Relaxed structures from a DFT study of Si on Ga's site at the As core of the Lomer edge dislocation in GaAs (F-43m)

They can include metastable forms and reference structures, such as a clean host or a free molecule. Learned potentials proposed many of the starting structures, and made any amorphous part.

The defect in the dipole's cell (As280Ga279Si, charge +1), relaxed in r2SCAN:
560
Lattice="19.9079 -20.1493 -2.0116 19.9108 20.1493 1.9971 0 0 16.0337" pbc="T T T"
Ga 19.968 -17.966 -0.003
As 22.061 -16.564 0.006
As 18.068 -16.512 0
Ga 24.422 -12.291 -0.012
Ga 20.439 -12.24 0.001
Ga 16.549 -12.148 -0.01
Ga 12.631 -11.978 -0.005
As 26.504 -10.892 -0.014
As 18.529 -10.753 -0.007
As 22.453 -10.811 -0.01
As 10.616 -10.674 -0.005
As 14.642 -10.685 -0.01
Ga 8.636 -6.676 -0.003
Ga 12.6 -6.675 -0.005
Ga 16.498 -6.563 -0.006
Ga 20.367 -6.474 -0.008
Ga 24.374 -6.469 -0.01
Ga 28.46 -6.384 -0.011
Ga 32.573 -6.384 -0.011
As 10.617 -5.362 -0.004
As 6.73 -5.224 -0.003
As 14.505 -5.225 -0.005
As 18.355 -5.037 -0.007
As 22.317 -5.027 -0.009
As 26.353 -4.977 -0.011
As 34.689 -4.981 -0.01
As 30.518 -4.86 -0.011
Ga 9.406 -1.241 -0.005
Ga 11.84 -1.241 -0.003
Ga 5.574 -0.829 0
Ga 15.682 -0.823 -0.007
Ga 1.573 -0.734 -0.022
Ga 19.693 -0.742 -0.007
Ga 23.727 -0.698 -0.009
Ga 37.286 -0.709 -0.035
Ga 27.816 -0.622 -0.01
Ga 33.206 -0.632 -0.01
As 19.561 -19.4 1.984
Ga 18.291 -15.089 2.005
Ga 22.264 -15.129 2.008
As 20.329 -13.671 1.998
As 24.351 -13.737 1.997
As 16.474 -13.519 1.999
Ga 18.529 -9.358 1.998
Ga 22.453 -9.364 1.996
Ga 26.495 -9.398 1.992
Ga 10.616 -9.332 2
Ga 14.629 -9.336 1.996
As 8.607 -8.017 2.001
As 12.627 -8.019 1.997
As 16.577 -7.933 1.998
As 20.47 -7.9 1.996
As 24.462 -7.93 1.994
As 28.507 -7.881 1.992
Ga 10.619 -4.031 2
Ga 6.851 -3.865 2.001
Ga 14.39 -3.865 2
Ga 18.161 -3.625 1.997
Ga 22.129 -3.596 1.996
Ga 26.216 -3.521 1.994
Ga 34.823 -3.519 1.989
Ga 30.51 -3.368 1.994
As 8.795 -2.511 2
As 12.443 -2.515 2.001
As 5.127 -2.212 2.004
As 16.112 -2.215 1.998
As 20.049 -2.148 1.997
As 24.057 -2.118 1.995
As 37 -2.11 1.987
As 28.218 -2.025 1.994
As 32.819 -2.029 1.995
Ga 8.196 1.909 2.005
Ga 13.056 1.907 1.999
Ga 4.073 2.098 2.013
Ga 17.182 2.098 1.997
Ga 21.192 2.146 1.996
Ga 25.128 2.206 1.996
Ga 35.915 2.206 1.999
Ga 28.79 2.682 1.994
Ga 32.255 2.681 1.995
As 10.618 3.106 2.001
As 6.248 3.466 2.005
As 14.994 3.467 1.999
As 19.098 3.585 1.997
As 23.068 3.638 1.997
As 26.768 3.934 1.994
As 34.278 3.933 1.994
As 30.524 4.279 1.993
Ga 8.596 7.714 2
Ga 12.632 7.715 1.999
Ga 16.71 7.864 1.998
Ga 20.704 7.9 1.997
Ga 24.597 8.008 1.995
Ga 28.51 8.172 1.993
As 10.613 9.239 2
As 14.629 9.264 1.999
As 18.689 9.337 1.998
As 22.61 9.397 1.996
As 26.503 9.473 1.995
Ga 24.647 13.586 1.996
Ga 16.763 13.676 1.998
Ga 20.777 13.671 1.997
As 18.825 15.12 1.998
As 22.788 15.115 1.997
Ga 19.954 -17.995 4.001
As 22.05 -16.566 4
As 18.071 -16.513 4.001
Ga 24.434 -12.278 3.999
Ga 20.44 -12.243 4.001
Ga 16.544 -12.138 4.002
Ga 12.629 -11.977 4.003
As 26.512 -10.885 3.998
As 18.53 -10.753 4.002
As 22.454 -10.811 3.999
As 10.614 -10.673 4.004
As 14.637 -10.678 4.003
Ga 8.636 -6.676 4.005
Ga 12.601 -6.678 4.003
Ga 16.498 -6.564 4.002
Ga 20.367 -6.475 4
Ga 24.375 -6.469 3.998
Ga 28.461 -6.384 3.998
Ga 32.579 -6.379 3.996
As 10.618 -5.364 4.004
As 6.73 -5.223 4.005
As 14.504 -5.226 4.003
As 18.355 -5.038 4.001
As 22.317 -5.028 4
As 26.354 -4.977 3.998
As 34.694 -4.972 3.995
As 30.519 -4.859 3.998
Ga 9.406 -1.24 4.004
Ga 11.839 -1.24 4.005
Ga 5.566 -0.821 4.008
Ga 15.682 -0.823 4.002
Ga 1.551 -0.735 4.008
Ga 19.692 -0.742 4.001
Ga 23.726 -0.699 3.999
Ga 37.324 -0.692 3.994
Ga 27.814 -0.622 3.998
Ga 33.222 -0.623 3.997
As 7.758 0.53 4.007
As 13.485 0.528 4.003
As 3.687 0.695 4.011
As 17.556 0.695 4.001
As 21.586 0.745 4
As 25.622 0.817 4
As 35.425 0.816 3.997
As 29.279 1.342 3.998
As 31.766 1.344 3.998
Ga 10.62 4.631 4.005
Ga 6.409 4.911 4.008
Ga 14.833 4.909 4.003
Ga 18.885 5.008 4.002
Ga 22.851 5.054 4.001
Ga 26.678 5.307 3.999
Ga 34.369 5.308 3.998
Ga 30.523 5.579 3.998
As 8.584 6.213 4.005
As 12.652 6.212 4.004
As 16.796 6.412 4.003
As 20.814 6.478 4.001
As 24.664 6.632 3.999
As 28.514 6.839 3.999
As 32.533 6.838 3.996
Ga 10.613 10.743 4.004
Ga 14.641 10.754 4.003
Ga 18.689 10.782 4.002
Ga 22.613 10.79 4
Ga 26.515 10.818 3.999
As 16.678 12.22 4.004
As 24.563 12.22 4
As 12.627 12.271 4.005
As 20.672 12.252 4.002
Ga 22.981 16.54 3.992
Ga 19.016 16.556 3.997
As 21.087 18.027 3.988
As 19.561 -19.4 6.019
Ga 18.292 -15.088 5.997
Ga 22.264 -15.13 5.993
As 20.329 -13.671 6.002
As 24.351 -13.737 6.001
As 16.474 -13.519 6.006
Ga 18.529 -9.358 6.005
Ga 22.453 -9.364 6.003
Ga 26.495 -9.398 6.005
Ga 10.616 -9.331 6.009
Ga 14.629 -9.336 6.009
As 8.607 -8.016 6.01
As 12.626 -8.019 6.009
As 16.577 -7.933 6.007
As 20.47 -7.9 6.005
As 24.463 -7.93 6.003
As 28.507 -7.88 6.003
Ga 10.62 -4.031 6.008
Ga 6.851 -3.863 6.009
Ga 14.39 -3.865 6.008
Ga 18.162 -3.625 6.005
Ga 22.129 -3.596 6.004
Ga 26.216 -3.521 6.002
Ga 34.828 -3.517 6
Ga 30.514 -3.365 6.001
As 8.796 -2.512 6.008
As 12.443 -2.515 6.009
As 5.127 -2.212 6.011
As 16.112 -2.215 6.006
As 20.049 -2.148 6.005
As 24.057 -2.118 6.004
As 36.996 -2.112 5.999
As 28.219 -2.024 6.002
As 32.822 -2.026 6
Ga 8.195 1.91 6.01
Ga 13.056 1.907 6.007
Ga 4.065 2.102 6.012
Ga 17.182 2.098 6.005
Ga 21.192 2.146 6.004
Ga 25.127 2.206 6.004
Ga 35.918 2.208 5.998
Ga 28.79 2.682 6.002
Ga 32.255 2.683 6.001
As 10.619 3.106 6.009
As 6.248 3.466 6.01
As 14.995 3.467 6.007
As 19.098 3.585 6.006
As 23.068 3.638 6.005
As 26.768 3.933 6.002
As 34.279 3.933 6
As 30.523 4.279 6.001
Ga 8.601 7.718 6.01
Ga 12.634 7.717 6.008
Ga 16.712 7.865 6.007
Ga 20.703 7.901 6.006
Ga 24.596 8.009 6.004
Ga 28.508 8.174 6.003
As 10.617 9.241 6.009
As 14.631 9.265 6.008
As 18.689 9.339 6.007
As 22.61 9.399 6.005
As 26.501 9.475 6.004
Ga 24.642 13.594 6
Ga 16.766 13.683 6.006
Ga 20.776 13.679 6.004
As 18.826 15.129 6.004
As 22.784 15.127 5.999
Ga 19.968 -17.966 8.005
As 22.061 -16.564 7.994
As 18.068 -16.512 8.001
Ga 24.423 -12.291 8.01
Ga 20.44 -12.24 8
Ga 16.549 -12.148 8.014
Ga 12.63 -11.978 8.011
As 26.504 -10.892 8.01
As 18.529 -10.753 8.011
As 22.453 -10.811 8.008
As 10.615 -10.674 8.013
As 14.642 -10.685 8.014
Ga 8.635 -6.675 8.014
Ga 12.6 -6.675 8.012
Ga 16.498 -6.563 8.011
Ga 20.367 -6.474 8.008
Ga 24.374 -6.468 8.007
Ga 28.462 -6.382 8.006
Ga 32.579 -6.378 8.006
As 10.617 -5.362 8.013
As 6.729 -5.222 8.014
As 14.505 -5.225 8.012
As 18.355 -5.037 8.009
As 22.317 -5.027 8.008
As 26.354 -4.977 8.007
As 34.695 -4.972 8.005
As 30.52 -4.858 8.005
Ga 9.405 -1.24 8.012
Ga 11.839 -1.24 8.013
Ga 5.566 -0.822 8.014
Ga 15.682 -0.823 8.01
Ga 1.55 -0.735 8.017
Ga 19.692 -0.742 8.009
Ga 23.726 -0.699 8.008
Ga 37.324 -0.692 8.004
Ga 27.814 -0.622 8.006
Ga 33.222 -0.624 8.003
As 7.758 0.529 8.014
As 13.485 0.528 8.011
As 3.687 0.695 8.013
As 17.556 0.695 8.009
As 21.586 0.745 8.008
As 25.622 0.817 8.008
As 35.425 0.816 8
As 29.279 1.342 8.006
As 31.766 1.344 8.003
Ga 10.62 4.631 8.012
Ga 6.409 4.911 8.012
Ga 14.833 4.909 8.011
Ga 18.885 5.008 8.01
Ga 22.851 5.054 8.009
Ga 26.678 5.307 8.007
Ga 34.369 5.308 8.002
Ga 30.523 5.579 8.005
As 8.584 6.213 8.013
As 12.652 6.212 8.012
As 16.796 6.412 8.011
As 20.814 6.478 8.01
As 24.664 6.632 8.007
As 28.514 6.838 8.006
As 32.533 6.838 8.004
Ga 10.615 10.745 8.014
Ga 14.642 10.756 8.012
Ga 18.689 10.785 8.011
Ga 22.612 10.794 8.008
Ga 26.512 10.823 8.008
As 16.679 12.224 8.011
As 24.56 12.227 8.008
As 12.63 12.274 8.013
As 20.671 12.257 8.01
Ga 22.986 16.531 8.009
Ga 19.016 16.558 8.01
As 21.096 18.011 8.009
Ga 18.306 -15.093 9.991
Ga 22.232 -15.146 9.991
As 24.332 -13.755 10.02
As 20.325 -13.663 10.011
As 16.48 -13.531 10.024
Ga 18.529 -9.356 10.013
Ga 22.452 -9.363 10.011
Ga 26.494 -9.398 10.011
Ga 10.616 -9.331 10.017
Ga 14.628 -9.333 10.015
As 8.607 -8.016 10.018
As 12.625 -8.017 10.016
As 16.577 -7.932 10.015
As 20.469 -7.898 10.013
As 24.462 -7.93 10.011
As 28.506 -7.881 10.01
Ga 10.618 -4.03 10.017
Ga 6.85 -3.864 10.018
Ga 14.39 -3.864 10.016
Ga 18.161 -3.624 10.013
Ga 22.129 -3.595 10.012
Ga 26.216 -3.521 10.011
Ga 34.824 -3.519 10.012
Ga 30.51 -3.367 10.009
As 8.794 -2.51 10.017
As 12.443 -2.514 10.017
As 5.127 -2.211 10.019
As 16.112 -2.214 10.014
As 20.049 -2.148 10.013
As 24.057 -2.117 10.012
As 37 -2.11 10.011
As 28.218 -2.024 10.01
As 32.819 -2.029 10.005
Ga 8.196 1.909 10.016
Ga 13.056 1.907 10.015
Ga 4.073 2.098 10.011
Ga 17.182 2.098 10.014
Ga 21.192 2.146 10.013
Ga 25.128 2.206 10.012
Ga 35.915 2.205 9.998
Ga 28.79 2.682 10.01
Ga 32.255 2.681 10.006
As 10.618 3.105 10.017
As 6.248 3.466 10.016
As 14.994 3.467 10.015
As 19.099 3.584 10.014
As 23.068 3.638 10.013
As 26.769 3.933 10.011
As 34.278 3.933 10.006
As 30.524 4.279 10.009
Ga 8.597 7.715 10.019
Ga 12.632 7.716 10.017
Ga 16.711 7.865 10.015
Ga 20.703 7.901 10.013
Ga 24.596 8.009 10.011
Ga 28.509 8.173 10.01
As 10.614 9.24 10.017
As 14.63 9.265 10.016
As 18.689 9.338 10.014
As 22.61 9.399 10.011
As 26.502 9.474 10.01
Ga 24.642 13.594 10.015
Ga 16.766 13.683 10.017
Ga 20.776 13.679 10.015
As 18.826 15.13 10.016
As 22.784 15.127 10.019
As 19.579 -19.365 10.06
Si 19.917 -17.999 12.018
As 21.974 -16.611 12.017
As 18.091 -16.542 12.017
Ga 24.424 -12.287 12.016
Ga 20.438 -12.238 12.017
Ga 16.546 -12.14 12.019
Ga 12.63 -11.978 12.02
As 26.504 -10.891 12.015
As 18.529 -10.751 12.018
As 22.452 -10.81 12.016
As 10.615 -10.674 12.021
As 14.638 -10.68 12.019
Ga 8.636 -6.675 12.022
Ga 12.6 -6.675 12.02
Ga 16.498 -6.563 12.019
Ga 20.366 -6.473 12.017
Ga 24.373 -6.469 12.015
Ga 28.46 -6.384 12.014
Ga 32.573 -6.384 12.012
As 10.617 -5.362 12.021
As 6.73 -5.224 12.022
As 14.505 -5.225 12.02
As 18.355 -5.037 12.018
As 22.317 -5.027 12.017
As 26.353 -4.977 12.015
As 34.689 -4.981 12.01
As 30.518 -4.86 12.013
Ga 9.407 -1.24 12.022
Ga 11.84 -1.24 12.021
Ga 5.574 -0.829 12.023
Ga 15.682 -0.823 12.019
Ga 1.574 -0.734 12.046
Ga 19.693 -0.742 12.018
Ga 23.727 -0.698 12.016
Ga 37.287 -0.708 12.033
Ga 27.816 -0.622 12.015
Ga 33.206 -0.632 12.011
As 7.758 0.529 12.02
As 13.485 0.528 12.019
As 3.695 0.691 12.016
As 17.557 0.695 12.018
As 21.587 0.745 12.017
As 25.623 0.817 12.017
As 35.412 0.816 12.002
As 29.28 1.344 12.015
As 31.766 1.345 12.012
Ga 10.614 4.63 12.022
Ga 6.398 4.904 12.023
Ga 14.831 4.908 12.019
Ga 18.885 5.008 12.018
Ga 22.851 5.054 12.017
Ga 26.679 5.307 12.015
Ga 34.369 5.305 12.008
Ga 30.525 5.578 12.013
As 8.575 6.208 12.023
As 12.649 6.211 12.021
As 16.795 6.412 12.019
As 20.814 6.477 12.017
As 24.665 6.632 12.015
As 28.516 6.838 12.015
As 32.535 6.837 12.013
Ga 10.612 10.743 12.021
Ga 14.64 10.754 12.02
Ga 18.689 10.782 12.019
Ga 22.613 10.79 12.016
Ga 26.515 10.818 12.015
As 16.677 12.22 12.019
As 24.563 12.22 12.015
As 12.627 12.271 12.019
As 20.671 12.252 12.017
Ga 22.981 16.54 12.026
Ga 19.016 16.556 12.023
As 21.087 18.027 12.03
As 19.579 -19.365 13.977
Ga 18.307 -15.093 14.044
Ga 22.232 -15.146 14.043
As 24.332 -13.755 14.011
As 20.325 -13.663 14.023
As 16.48 -13.532 14.014
Ga 18.529 -9.356 14.024
Ga 22.452 -9.363 14.021
Ga 26.494 -9.398 14.018
Ga 30.519 -9.407 14.018
Ga 10.616 -9.331 14.025
Ga 14.628 -9.333 14.024
As 8.607 -8.016 14.026
As 12.625 -8.017 14.024
As 16.577 -7.932 14.023
As 20.469 -7.898 14.021
As 24.462 -7.93 14.019
As 28.506 -7.881 14.018
Ga 10.62 -4.03 14.025
Ga 6.853 -3.867 14.026
Ga 14.39 -3.864 14.025
Ga 18.162 -3.624 14.022
Ga 22.129 -3.595 14.021
Ga 26.215 -3.522 14.019
Ga 34.806 -3.536 14.017
Ga 30.506 -3.37 14.018
As 8.795 -2.512 14.025
As 12.443 -2.514 14.026
As 5.129 -2.214 14.028
As 16.112 -2.214 14.023
As 20.049 -2.148 14.022
As 24.057 -2.117 14.021
As 36.984 -2.139 14.015
As 28.218 -2.025 14.019
As 32.814 -2.031 14.017
Ga 8.175 1.905 14.027
Ga 13.053 1.906 14.024
Ga 4.041 2.069 14.029
Ga 17.182 2.097 14.022
Ga 21.194 2.146 14.021
Ga 25.132 2.207 14.021
Ga 35.899 2.174 14.015
Ga 28.797 2.685 14.018
Ga 32.267 2.678 14.017
As 10.608 3.105 14.025
As 6.214 3.462 14.027
As 14.993 3.467 14.024
As 19.099 3.585 14.022
As 23.07 3.638 14.021
As 26.773 3.934 14.019
As 34.295 3.935 14.017
As 30.536 4.277 14.018
Ga 8.596 7.715 14.026
Ga 12.631 7.715 14.025
Ga 16.71 7.864 14.023
Ga 20.703 7.9 14.022
Ga 24.597 8.008 14.02
Ga 28.51 8.172 14.019
As 10.613 9.239 14.025
As 14.628 9.264 14.024
As 18.688 9.337 14.023
As 22.61 9.397 14.02
As 26.503 9.473 14.019
Ga 24.647 13.587 14.019
Ga 16.763 13.676 14.024
Ga 20.777 13.672 14.022
As 18.825 15.12 14.022
As 22.788 15.115 14.021
As 7.758 0.529 16.034
As 13.485 0.528 16.028
As 3.695 0.691 16.042
As 17.557 0.695 16.026
As 21.587 0.745 16.026
As 25.623 0.817 16.025
As 35.412 0.817 16.028
As 29.28 1.344 16.022
As 31.766 1.345 16.023
Ga 10.614 4.63 16.029
Ga 6.398 4.904 16.032
Ga 14.831 4.908 16.028
Ga 18.885 5.008 16.027
Ga 22.851 5.054 16.026
Ga 26.679 5.307 16.024
Ga 34.369 5.305 16.025
Ga 30.525 5.578 16.022
As 8.575 6.208 16.029
As 12.649 6.211 16.029
As 16.794 6.412 16.028
As 20.814 6.477 16.026
As 24.665 6.632 16.024
As 28.516 6.837 16.023
As 32.536 6.837 16.021
Ga 14.639 10.752 16.028
Ga 18.688 10.78 16.027
Ga 22.613 10.789 16.025
Ga 26.515 10.818 16.024
As 16.677 12.218 16.028
As 20.672 12.25 16.026
As 24.563 12.22 16.024
As 12.626 12.27 16.029
Ga 19.016 16.543 16.027
Ga 22.994 16.52 16.026
As 21.1 17.998 16.026
